{"compound": "unpassivated diamond (100) 2×1 with symmetric dimers", "system": "surface C atom (bonded to 3 C, and to O of the adsorbate; 0.1 Å above the adsorbate-free surface's top heavy atom) beside reacted acetylacetone (enol) (split into C5H7O2 (on C) and H (on C)), adsorbate coverage of 0.99 per nm²", "method": "r2SCAN on r2SCAN+rVV10 geometries", "remark": "other products may be lower", "ground-state Bader charge of C [e]": 0.55, "C Bader charge (core-hole state, incl. hole charge) [e]": -0.43}
{"compound": "Rh", "space_group": "Fm-3m", "system": "cleavage through a sheet of Ru on Rh sites in the (111) plane, 4.0 Ru per nm² or 1 per 4 primitive cells of the plane, neutral cell, cut between atomic planes 2.19 Å apart", "method": "r2SCAN+rVV10 on r2SCAN geometries", "remark": "not checked against measurements; may be of another magnetic state; r2SCAN probably overstates the clean faces' magnetism", "change in work of separation per Ru solute atom vs. the undoped crystal, without surface relaxation [eV]": 0.31, "maximum traction under rigid separation (estimated at the r2SCAN peak-traction opening) [GPa]": 38.6, "relative shift of the maximum traction from the pure-crystal value, estimated at the opening of maximum traction in r2SCAN [%]": 4.0}
{"compound": "nitrogen-substituted Hf0.5Zr0.5O2 in the antipolar orthorhombic Pbca structure (3.12% of anion sites substituted, compensating vacancies on 1.56% of oxygen sites)", "system": "on a (111) polar-phase template at +2% epitaxial strain, in its own energetically favored orientation, one Hf16Zr16O61N2 quasirandom configuration", "method": "r2SCAN+rVV10", "remark": "not checked against measurements", "shortest pseudocubic lattice parameter [Å]": 5.077, "second-longest pseudocubic lattice parameter [Å]": 5.115, "longest cell edge in the pseudocubic setting [Å]": 5.280}
{"compound": "InAl7N8", "space_group": "Cm", "system": "vanadium (V, which isn't a vacancy) on In's site, an ordered alloy", "method": "r2SCAN with HSE06 band edges", "remark": "less sure for a partly filled d or f shell; the host's gap may be too narrow; this method missed its lab check", "charge-state transition level (2+/+) referenced to the VBM [eV]": 1.74, "charge-state transition level (2+/+) under the CBM [eV]": 2.79, "charge-state transition level (+/0) referenced to the VBM [eV]": 2.60, "charge-state transition level (+/0) under the CBM [eV]": 1.93}
{"compound": "uncoated TiN(100) substrate", "system": "ordered monolayer of the sulfonic acid C4H10O3S (R-SO3H → RSO3* + ½ H2, R = butyl), coverage 4.48 molecules nm⁻², 2 per surface cell", "method": "rev-vdW-DF2", "remark": "this kind of calculation missed its lab check", "monolayer thickness d between the uppermost atoms of the uncoated substrate and of the molecules, neglecting H [Å]": 7.1}
{"compound": "H2SO4-facilitated splitting of the Si–N linkage of Si(NHSiH3)2F-NHSiH3 (a molecular model of silicon nitride) by water in aqueous media", "system": "3 additional explicit water molecules, 1 M preassociated etchant, associative pathway", "method": "ωB97M-V/SMD//B3LYP-D4", "remark": "this method missed its lab check; another of the molecules may react from a side branch more easily; ωB97M-V's Si-N barriers are far below those from measured etch rates", "Gibbs free energy of activation ΔG‡ at 25 °C for the greatest climb from the reactants or any previously reached minimum (whether or not on the path) [kJ/mol]": 34.8, "log10 of the pseudo-first-order Eyring rate constant per bond in s⁻¹ at 25 °C and 1 mol/L preassociated etchant": 6.7}
{"compound": "the aqueous cleavage of the Si-N bond of SiF3-N(CH3)2 (a cluster model of SiCN) by HF with H3O⁺", "system": "3 further explicit waters, etchant at 1 mol/L, its parts already together, associative path", "method": "PBE0-D3(BJ)/SMD//B3LYP-D4", "remark": "this method missed its lab check", "relative Gibbs energy of the post-reaction complex (25 °C, separated reactants as zero) [kJ/mol]": -113.8}
{"compound": "TiB2", "space_group": "P6/mmm, #191", "system": "beryllium diffusing by the vacancy mechanism, replacing titanium, with a titanium-site vacancy as its partner", "method": "optB86b-vdW on r2SCAN geometries", "remark": "the same calculation in r2SCAN missed its lab check; may not be converged with the cell's size", "extrinsic diffusion activation energy (fixed vacancy concentration) [eV]": 4.73}
{"compound": "initially unpassivated GaAs(110) with fluorine adsorbed to an areal density of 3.0 atoms/nm²", "system": "removal of one surface atom as GaF(g), simulation cell with a 1.35 nm² cross-section parallel to the surface", "method": "RPBE//r2SCAN+rVV10", "remark": "not checked against measurements; a rebuilt layer, which a real surface needn't reach; an upper bound", "E_removal (easiest site found, any ligands from the surface) [eV]": 1.42}
{"compound": "Ge (Fd-3m) with Be on 1.56% of the Ge sites (6.8×10²⁰ cm⁻³)", "system": "periodic array of neutral dopants, at the undoped r2SCAN lattice, no spin-orbit coupling, conduction band edge taken at L", "method": "HSE06 on r2SCAN geometries", "remark": "not checked against measurements", "E_VBM − E_F of the pure host at equal hole concentration with a homogeneous compensating background charge [eV]": 0.495}
{"compound": "the aqueous equilibrium [Ce(C6H5O7)(H2O)6] ⇌ [Ce(C6H5O7)(OH)(H2O)4]⁻ + H2O + H⁺", "system": "ligand, in any protonation state: citrate", "method": "r2SCAN-D4/SMD//B3LYP-D4 with 12 explicit outer waters", "remark": "the same calculation in ωB97M-V/SMD missed its lab check; the method's mean absolute error on like measurements is 2.6 log units; Ce's f orbital was held fixed, which can move it by several kJ/mol", "ionisation constant pKa at 25 °C": 6.9}
{"compound": "uncovered (100) face of copper", "system": "Cl atom (in Cl3Si; bonded to Si, and to Cu of the surface; one of 2 alike) of reacted SiCl4 (split into Cl3Si (on Cu) and Cl (on Cu)), adsorbate coverage of 0.99 per nm²", "method": "RPBE ΔSCF on r2SCAN+rVV10 geometries", "remark": "not checked against measurements; other products may be lower", "BE(Cl 2p3/2) + Φ(adsorbate-free surface) − BE(Cl 2p3/2, Cl bonded to Si in SiCl4 gas) [eV]": -3.01}
{"compound": "Ge(111), with one H on each top Ge atom", "system": "etch step (*Ge)3GeH + Br2(g) → (*Ge)2GeHBr + *GeBr (Br2 breaking the Ge-Ge back bond), 1.25 nm² cell", "method": "r2SCAN+rVV10", "remark": "not checked against measurements; a ligand bridges two atoms, which the equation doesn't show; other bonds change too", "ΔE_rxn from isolated reactants to product [eV]": -0.13}
{"compound": "Cr3Si", "space_group": "Pm-3n", "system": "antisite disorder, long-range order parameter 0.75, where 1 is ordered and 0 random, begun with parallel moments, atoms at rest, averaged over directions, two spin channels in parallel", "method": "LDA + Kubo-Greenwood on PBEsol geometries", "remark": "not checked against measurements; spin mixing could raise it", "ρ_0 [μΩ cm]": 99.1}
{"compound": "Mn transport along the (10-12)/[1-210] symmetric tilt grain boundary in hexagonal close-packed Ru", "method": "PBEsol", "remark": "the same calculation in r2SCAN missed its lab check", "E_m of the substitutional Mn–Ru vacancy pair along [1-210] [eV]": 2.72, "E_m of the substitutional Mn–Ru vacancy pair along [10-1-1] [eV]": 2.93, "manganese interstitial or interstitialcy migration barrier in the [1-210] direction [eV]": 0.67}
{"compound": "Mg/Zr co-substituted wurtzite AlN with cation-site fractions of 8.33% Mg and 8.33% Zr", "system": "+1% biaxially strained (0001) film, disorder represented by a single Al40Mg4Zr4N48 SQS, concerted polarization flip through the flat-layered hexagonal structure", "method": "r2SCAN", "remark": "the same calculation in r2SCAN+rVV10 missed its lab check; real films switch at far lower fields", "intrinsic E_c from the steepest slope of the path (forward) [MV/cm]": 25.5, "intrinsic coercive field from the maximum slope of the switching path, backward [MV/cm]": 25.0}
{"compound": "CH2CNH adsorbed on the (100) facet of NiAl with Al as the terminating layer", "method": "detailed balance with unit sticking on RPBE//rev-vdW-DF2", "remark": "the same calculation in rev-vdW-DF2 missed its lab check on binding energies", "log10(k_d/s⁻¹) for desorption at 200 °C": -8.2, "log10(k_d/s⁻¹) for desorption at 300 °C": -3.5, "log10(k_d/s⁻¹) for desorption at 400 °C": -0.3}
{"compound": "baddeleyite-type HfO2", "system": "arsenic interstitial defect (As_i), charge state +3", "method": "r2SCAN", "minimum principal value of the onsite force-constant tensor Φ_ii of the arsenic atom [eV/Å²]": 26.6, "intermediate principal value of the onsite force-constant tensor Φ_ii of the arsenic atom [eV/Å²]": 33.4, "on-site force constant of As along the stiffest direction [eV/Å²]": 45.4}
{"compound": "alpha-Al2O3", "space_group": "R-3c, #167", "system": "osmium-on-aluminum substitution (Os_Al), charge +2, spin 3/2, about C3 symmetry, nucleus: Al with 6 O at 1.84 to 1.96 Å, 3.33 Å from the atom with the most spin, mean of 3 alike", "method": "r2SCAN on HSE06 geometries", "²⁷Al C_Q [MHz]": -1.99, "spin-up minus spin-down electron count in the atom's Voronoi cell [electrons]": 0.006}
{"compound": "alpha-GaN", "system": "manganese–lithium complex (Mn_Ga–Li_Ga), charge +1, spin 1/2, about Cs symmetry, nucleus: Ga with 4 N at 1.92 to 2.00 Å, 3.17 Å from the atom with the most spin, mean of 2 alike", "method": "HSE06", "remark": "the ground state is unsure; may not be the lowest state of this charge; may be spin-contaminated; the isotropic part lacks core polarization", "⁶⁹Ga isotropic hyperfine coupling [MHz]": 65.6, "anisotropic part (A∥ − a_iso)/2 of the ⁶⁹Ga hyperfine interaction [MHz]": 4.33}
{"compound": "MgO", "space_group": "Fm-3m, #225", "system": "hydrogen–nitrogen complex (H_i–N_O), charge +1, spin 1/2, about Cs symmetry, nucleus: O with 6 Mg at 2.07 to 2.16 Å, 2.93 Å from the atom with the most spin, mean of 2 alike", "method": "HSE06", "a_iso(¹⁷O) [MHz]": -8.66, "A_dip(¹⁷O) (A∥ = A_iso + 2A_dip) [MHz]": -10.8, "¹⁷O quadrupole coupling constant [MHz]": -1.20, "quadrupolar asymmetry parameter η_Q": 0.54, "spin-up minus spin-down electron count in the atom's Voronoi cell [electrons]": 0.062, "net s-electron spin within the atom's projector augmented-wave sphere [electrons]": 0.002}
{"compound": "2H-WSe2", "space_group": "P6_3/mmc, #194", "system": "vacancy–nitrogen complex (V_Se–N_Se), 2H, exp. lattice, Q = -1, C1 point symmetry", "method": "HSE06", "remark": "the ground state's spin is unsure", "interatomic distance d_N–W from the defect N, averaged over 3 adjacent W atoms [Å]": 2.003}
{"compound": "In-Ga-Zn oxide (amorphous, 3:2:1 metal atomic ratio)", "system": "hydroxyl's O at interstitial H (charge +1)", "method": "r2SCAN with a full core hole", "remark": "such values missed their lab check; a learned potential made the glass; some sites include a lasting rearrangement of the glass", "standard deviation (1σ) of the O K-edge absorption centroid shift over 32 sites [eV]": 0.25, "average shift in the center of gravity of the O K-edge absorption relative to the same atom without the defect (3 sites with 1 Ga and 1 Zn nearest neighbors) [eV]": 0.77, "O K-edge NEXAFS centroid shift from the defect-free reference at the same atom, averaged over 4 sites with 2 In nearest neighbors [eV]": 0.94, "average shift in the center of gravity of the O K-edge absorption relative to the same atom without the defect (8 sites with 2 In and 1 Ga nearest neighbors) [eV]": 0.94, "average shift in the center of gravity of the O K-edge absorption relative to the same atom without the defect (4 sites with 2 In and 1 Zn nearest neighbors) [eV]": 0.81, "average shift in the center of gravity of the O K-edge absorption relative to the same atom without the defect (5 sites with 1 In and 1 Ga nearest neighbors) [eV]": 1.09}
{"compound": "(111)-oriented β-PbF2 surface", "system": "reaction Pb* + 2 F* + HNMe2(g) → Pb vacancy + PbF(NMe2)(g) + HF(g) at a top Pb atom (originally bonded to 7 F), simulation cell with a 1.35 nm² cross-section parallel to the surface", "method": "HSE06-D3(BJ)//r2SCAN+rVV10", "remark": "r2SCAN+rVV10 missed its lab check on which materials etch; may include a rearrangement of the surface; the vacancy's form may be peculiar to r2SCAN+rVV10", "overall reaction energy per removed atom [eV]": 3.86}